1. åkermanite-type Ba₂CoGe₂O₇, (101) slab, outermost layer O (out of GeO), subsurface Ba, 2 O, Ge (out of GeO) and CoO: r²SCAN+U moment within spheres of topmost atoms (Co) 2.41 μB
2. Rb2NaMnO4 (P21/m), (10-1) surface, ending in Rb over O: r²SCAN+U moment within spheres of topmost atoms (Mn) 1.54 μB